formula & space group & case & method & remark & γ$_{us}$ (normal and lateral relaxation) [mJ/m²] \\
\hline
AlAs & F-43m & slip by 1/2[1-10] on (111), in the shuffle set, with 10×10²⁰ free electrons per cm³ & HSE06 on r2SCAN geometries & not checked against measurements & 932 \\